We ran rev-vdW-DF2//r2SCAN+rVV10 on the reaction tBuCOOH → O2CtBu* + H* (by O-H scission; tBuCOOH = pivalic acid) on amorphous HfO₂ surface bearing 6.7 OH groups per nm² (1.19 nm² cell) (remark: r2SCAN+rVV10 missed its lab check on barriers; a lower path may exist; an unconfirmed saddle; one patch of a glass that a learned potential made; other bonds change too) and found that its activation energy Ea referenced to the adsorbed state is 0.15 eV and its ΔETS (vs. separated reactants) is -1.20 eV.

We ran B2GP-PLYP-D3(BJ)//ωB97X-D3(BJ) on the gas-phase dissociation InBr3(py) → InBr3 + pyridine (py: pyridine) (remark: not checked against measurements) and found that its dissociation energy at 0 K is 1.41 eV.

When an O atom (neighbours Ga at 1.81 Å (which has 4 O), Zn at 1.96 Å (4 O), Zn at 1.96 Å (4 O); 2.81 Å from the defect) at an O vacancy (charge 0; the missing O was bonded to 1 In, 1 Ga and 2 Zn; nearest metals In at 1.7 Å, Ga at 1.7 Å, Zn at 2.4 Å, Zn at 2.8 Å and In at 3.6 Å) in InGaZnO₄ in the amorphous phase (1 eV broadening, energy scale calibrated to ZnO's measured peak) is calculated with r2SCAN with a full core hole (remark: not checked against measurements; a learned potential made the glass), the O K-edge absorption cross section at the 1st of 5 peaks is 0.79 Mb, the oxygen K-edge photoabsorption cross section at peak 2 of 5 is 0.87 Mb, the photoabsorption cross-section σ at the 3rd of 5 O K-edge peaks is 0.72 Mb, the O K-edge NEXAFS peak height (absolute cross section, 4th of 5 peaks) is 0.78 Mb and the O K-edge NEXAFS peak height (absolute cross section, 5th of 5 peaks) is 0.49 Mb.

We ran rev-vdW-DF2 on the reaction RuCl4(g) → 1/2 [RuCl4]2(g) (remark: this method missed its lab check, putting depositions too far uphill) and found that its ZPE-uncorrected reaction energy (electronic energies only) is -0.54 eV, its Gibbs free energy of reaction at 200 °C and 1 bar partial pressure of each gas is -0.12 eV, its Gibbs free energy of reaction at 300 °C and 1 bar partial pressure of each gas is -0.04 eV and its Gibbs free energy of reaction at 400 °C and 1 bar partial pressure of each gas is 0.04 eV.

When P on Se's site in free-standing monolayer 2H-WSe2 is calculated with HSE06 (remark: such values missed their lab check), the (0/1-) level relative to the valence band maximum is 0.57 eV, the (0/1-) level's depth below the conduction band minimum is 1.50 eV and the ε(0/-1) vs. vacuum is -4.90 eV.

When zinc-doped InAs (F-43m) with a dopant concentration of 2.8×10²⁰ atoms/cm³ (1.56% of the indium replaced) (periodic array of neutral dopants, at the undoped r2SCAN+rVV10 lattice, no spin-orbit coupling) is calculated with r²SCAN (remark: not checked against measurements), the change in VBM energy due to doping, with the host atom cores as reference is 0.029 eV, the spectral weight retained by the valence band edge is 99 %, the Zn character at the top of the valence band is 0.8 %, the ΔE_CBM (doped minus undoped, host cores aligned) is 0.028 eV, the Bloch character retained by the conduction band edge is 100 % and the Zn contribution to the conduction band minimum is 0.6 %.

We ran rev-vdW-DF2 on adsorbed Ti(HF)(NH)F₃ on N/Ti-terminated TiN(100) (remark: some starts fell apart, so it may be short-lived) and found that its r(Ti–N) within the adsorbate is 1.81 Å and its r(N–H) within the adsorbate is 1.02 Å.

We ran B3LYP-D4/C-PCM on the aqueous cleavage of the Zr-O bond of Zr(OH)3-OSi(OH)3 (a cluster model of a silicate of Zr) by H2O2 (keeping its O-O bond) (3 further explicit waters, etchant at 1 mol/L, a path on which the metal first binds the new group) (remark: this method missed its lab check; the metal has fewer neighbors than in many solids, so may react far more easily than its film; the metal may hold too few waters; ωB97M-V's barriers on metals are below measured ones; forms with a further bridge, which can be much lower, were left out) and found that its ΔG at 25 °C from the lower to the upper of the two points defining the ωB97M-V barrier is 21.1 kJ/mol.

We ran B2GP-PLYP-D3(BJ)//ωB97X-D3(BJ) on gaseous GaMe(SMe) (name: (methanethiolato)(methyl)gallium) (remark: not checked against measurements) and found that its IE_v is 7.32 eV, its first adiabatic ionization energy is 6.35 eV, its vertical electron affinity is 1.08 eV, its EA (adiabatic) is 1.57 eV and its anion VDE is 1.91 eV.

When the reaction Si-OH + NH3 → Si-NH2 + H2O of one molecule with one Si-OH bond in amorphous SiO₂ (OH/Si = 1/6, modeled as Si₃₆O₇₅H₆) (at the bond with the lowest transition state found) is calculated with r2SCAN+rVV10 (remark: barely checked against measurements; the glass is a bond-switching model; probably about 0.2 eV too low, to judge by coupled cluster on molecules), the ETS − E(lowest state of the molecule beside the bond) is 1.17 eV.

When an interstitial O₂ molecule in amorphous In-Ga-Zn oxide (In:Ga:Zn = 3:2:1) (at a site beside a void where it rests at charge 0 as a triplet O2 molecule, with O bonded to no metal, and O bonded to no metal, Fermi level at the conduction band minimum, against O2 gas) is calculated with r²SCAN (remark: a learned potential made the glass; not checked against measurements, and a related check on crystals missed; without dispersion; one site in one model; includes a lasting rearrangement of the glass), the energy of formation for charge state -2 is 0.17 eV.

We ran r²SCAN on B on Si's site in alpha-quartz SiO2 in P3221 and found that its no. of unpaired e⁻ (charge 0) is 1 and its no. of unpaired e⁻ (charge -1) is 0.0.

When gaseous XeF (name: xenon monofluoride) is calculated with ωB97M-V//ωB97X-D3(BJ) (remark: not checked against measurements), the first adiabatic ionization energy is 10.51 eV, the vertical electron affinity is 2.94 eV, the adiabatic electron affinity (anion is a weakly bound complex of fragments) is 3.34 eV and the negative-ion vertical detachment energy (ion made up of loosely held fragments) is 3.52 eV.

When the etch step (*Si)2(*SiCl)Si• + ClF3(g) → (*Si)2(*SiCl)SiF + ClF2(g) (the dangling bond taking F from ClF3) on Cl-terminated Si(100)-(2×1) (one Cl per dimer atom) (1.18 nm² cell) is calculated with HSE06-D3(BJ)//r2SCAN+rVV10 (remark: its k-points omit Γ, so the gap may be too wide), the calculated Eg of the thin slab before reaction, surface states included is 1.48 eV, the vacuum-referenced highest occupied eigenvalue of the slab prior to the step is -6.32 eV and the lowest unoccupied level of the slab relative to the vacuum level before reaction is -4.84 eV.

When a B interstitial defect in hexagonal MoSi₂ is calculated with r²SCAN (remark: the spin is unsure; a lower state may be missing), the no. of unpaired e⁻ (charge +3) is 0.0 and the no. of unpaired e⁻ (charge +2) is 1.

We ran ωB97M-V/C-PCM//B3LYP-D4 on the wet-etch reaction in which aqueous F⁻ breaks the Si-Si bond of silicon modeled as a Si(OH)₃-SiH₃ cluster (4 further explicit waters, etchant at 1 mol/L, associative path) (remark: this method missed its lab check) and found that its ΔG(separated reactants → product complex) at 25 °C is -98.8 kJ/mol.

When the gas-phase dissociative electron attachment e⁻ + HfF2(NMe2) → HfF(NMe2) + F⁻ is calculated with r2SCAN-D4//ωB97X-D3(BJ) (remark: not checked against measurements), the thermochemical onset at 0 K is 3.93 eV.

When an O atom (bonded to H and C, and to Cu of the surface) of intact adsorbed EtOH on adsorbate-free Cu(100) (coverage 0.99 per nm²) is calculated with r2SCAN on r2SCAN+rVV10 geometries, the ground-state Bader charge of O is -1.22 e, the QTAIM charge of O in the presence of the core hole, including the hole's charge is -0.83 e and the Bader electron gain ΔN of the adsorbate in response to core ionization (overestimates the transferred charge) is 0.44.

When In on Mo's site in free-standing monolayer 2H-MoTe2 is calculated with HSE06 (remark: a lower bound, as the guest's own compounds aren't counted; not checked against measurements), the neutral defect formation energy under Mo-rich conditions, with μ_In referenced to solid In is 3.18 eV and the neutral defect formation energy under Te-rich conditions, with μ_In referenced to solid In is 2.18 eV.

We ran DD-r2SCAN on a Ga monovacancy in monoclinic Ga₂O₃ (on the Ga site with 4 O neighbours at a mean 1.84 Å, net spin 2 μB at charge -1 and 1 μB at charge -2, in a metastable form at charge -2) (remark: one charge is never the lowest (negative U); the host also self-traps holes; such barriers missed their lab check, and real ones can be far lower) and found that its Marcus hole-capture barrier, q = -2 is 0.52 eV.

We ran DD-r2SCAN on a N-for-O substitution in zincite (ZnO) (net spin 1 μB at charge 0 and 0 μB at charge -1) (remark: this level is far from its measurements) and found that its mass-weighted atomic displacement between the relaxed 0 and -1 charge states is 2.23 amu^½ Å and its maximum displacement of any atom between the q = 0 and q = -1 geometries is 0.16 Å.

We ran transition-state theory on optB88-vdW//r2SCAN+rVV10 on methoxo(methyl)bis(methylcyclopentadienyl)hafnium adsorbed on a full inhibitor layer of butanal (bound by butanal → C4H7O* + ½ H2; 4.0 per nm²) on clean tungsten (110) surface (1.48 nm² cell) (remark: not checked against measurements; with estimated vibrations) and found that its activation energy of non-dissociative desorption at 250 °C (Arrhenius) is 0.84 eV, its log10(k_des/s⁻¹) for molecular desorption at 150 °C is 8.8, its log10(k_des/s⁻¹) for molecular desorption at 250 °C is 10.7 and its log10(k_des/s⁻¹) for molecular desorption at 350 °C is 12.0.

When the reaction MoCp(CO)(NO)* → MoCp(NO)* + CO* on Mo(321) is calculated with optB88-vdW//rev-vdW-DF2 (remark: the same calculation in rev-vdW-DF2 missed its lab check; the barrier may be far too high, as the path may not begin at the reactant's lowest pose; only an estimate, as no saddle converged), the forward barrier Ea,fwd, referenced to the adsorbed reactant is 0.48 eV.

We ran rev-vdW-DF2 on SiMe3(OH) adsorbed on bare RuAl(110) (coverage 1.00 per nm², intact) and found that its shortest O(adsorbate)-Ru(surface) bond length is 2.28 Å.